Simulation summary

## O_i in amorphous InGaZnO4, at a site where it rests at charge 0 as a peroxide ion, with O bonded to Zn at 2.05 Å, Ga at 2.07 Å, and O bonded to Ga at 1.95 Å, Zn at 2.10 Å, In at 2.28 Å, Fermi level at the conduction band minimum, against ½O2
HISS results
remark: a learned potential made the glass; not checked against measurements, and a related check on crystals missed; a single hole may be bound too weakly; one site in one model
E_form, charge state -1: -0.50 eV

## O interstitial in an amorphous In-Zn mixed oxide (In:Zn = 5:1 by moles of metal), at a site where it rests at charge 0 as a peroxide ion, with O bonded to In at 2.12 Å, In at 2.19 Å, and O bonded to In at 2.18 Å, In at 2.42 Å, Fermi level at the conduction band minimum, against ½O2
HSE06 results
remark: a learned potential made the glass; not checked against measurements, and a related check on crystals missed; a single hole may be bound too weakly; one site in one model
E_form, charge state -1: 1.04 eV

## cyclo-C(C)CCHCHCH adsorption structure on Rh(211)
optB88-vdW//rev-vdW-DF2 results
remark: the same calculation in rev-vdW-DF2 missed its lab check
E_f (vs. CH4(g), H2(g)): 6.22 eV

## MoI adsorbed on Mo(110) precovered with 14.3 Si per nm², 1.12 nm² cell
optB88-vdW//rev-vdW-DF2 results
remark: the same calculation in rev-vdW-DF2 missed its lab check on clean surfaces; the surface itself rearranges; an adsorbed state may be short-lived
formation energy w.r.t. Mo(s) + HI(g) + H2(g): -1.42 eV
ΔE_ads relative to the clean surface (positive = weaker adsorption): 0.08 eV

## interstitial O2 in a-InGaZnO with In:Ga:Zn = 2:1:1, at a site beside a void where it rests at charge 0 as a triplet O2 molecule, with O bonded to no metal, and O bonded to Zn at 2.49 Å, Fermi level at the conduction band minimum, against O2 gas
DD-PBE0 results
remark: a learned potential made the glass; not checked against measurements, and a related check on crystals missed; without dispersion; one site in one model; includes a lasting rearrangement of the glass
E_form, charge state -2: -0.19 eV

## surface-bound Cu(CH3) on aluminum-terminated θ-CuAl2(001)
r2SCAN+rVV10//rev-vdW-DF2 results
remark: the same calculation in rev-vdW-DF2 missed its lab check
formation energy w.r.t. Cu(s) + CH4(g) + H2(g): 0.85 eV

## WO(N(CH3)2) on the (110) surface of tungsten
rev-vdW-DF2 results
remark: this method missed its lab check
formation energy w.r.t. W(s) + CH4(g) + NH3(g) + H2O(g) + H2(g): -0.36 eV

## surface-bound Mo(NH)F4 on (001)-oriented, Mo/N-terminated beta-phase Mo2N
r2SCAN+rVV10//rev-vdW-DF2 results
remark: the same calculation in rev-vdW-DF2 missed its lab check
E_form using solid Mo and HF, NH3 and H2 gases as references: -6.43 eV

## CuO(cod) adsorbed on Cu(111), cod: 1,5-cyclooctadiene
RPBE//rev-vdW-DF2 results
remark: the same calculation in rev-vdW-DF2 missed its lab check
E_form using solid Cu and CH4, H2O and H2 gases as references: 10.59 eV

## Ru(CH3C(O)CHC(CH2)O)(acac)2 adsorbed on Ru(0001), acac: acetylacetonate
RPBE//rev-vdW-DF2 results
remark: the same calculation in rev-vdW-DF2 missed its lab check; close to its periodic image, so may depend on the cell's size
E_form using solid Ru and CH4, H2O and H2 gases as references: 21.06 eV

## Ti(N(CH3)2)Cl2 adsorbed on Si-terminated C54-TiSi2(111) precovered with 17.6 Si per nm², 1.36 nm² cell
rev-vdW-DF2 results
remark: this method missed its lab check on clean surfaces; the surface itself rearranges; the layer rearranges into a lower form than its reference; the layer has a lower arrangement that the search missed; the search may have missed a lower arrangement of the layer
formation energy w.r.t. Ti(s) + CH4(g) + NH3(g) + HCl(g) + H2(g): -2.90 eV
ΔE_ads relative to the clean surface (positive = weaker adsorption): -0.21 eV

## cyclo[CH(Si)CHCHCHCH]* on Si-terminated Mo3Si(110)
rev-vdW-DF2 results
remark: this method missed its lab check
formation energy referenced to gas-phase SiH4, CH4 and H2: 5.01 eV

## interstitial F in amorphous In-Zn oxide (In:Zn = 2:1), at a site where it rests at charge -1 as a fluoride ion, with F bonded to Zn at 1.99 Å, Zn at 2.17 Å, In at 2.55 Å, Fermi level at the conduction band minimum, against ½F2
r²SCAN results
remark: a learned potential made the glass; not checked against measurements; one site in one model
E_form, charge state -1: -2.92 eV

## SiClN(CH3)2 on the Ni/Si-terminated NiSi(010) surface (b < a < c setting)
optB88-vdW//rev-vdW-DF2 results
remark: the same calculation in rev-vdW-DF2 missed its lab check
formation energy referenced to gas-phase CH4, NH3, SiH4, HCl and H2: -1.32 eV

## F interstitial in amorphous In-Ga-Zn-O (In:Ga:Zn = 5:1:6), at a site where it rests at charge -1 as a fluoride ion, with F bonded to Ga at 1.89 Å, Zn at 2.04 Å, In at 2.51 Å, Fermi level at the conduction band minimum, against ½F2
HSE06 results
remark: a learned potential made the glass; not checked against measurements; one site in one model
E_form, charge state -1: -2.20 eV

## an N vacancy near the interface of Si4O5N2 on Si(001), 0.1 Å into the amorphous Si4O5N2 from interface 2, at a site bonded to 3 Si, Fermi level at the VBM of Si, against N2 molecules
r²SCAN results
remark: one site in one model; includes a wider rearrangement of the stack; not checked against measurements
E_form(q = -1): 3.80 eV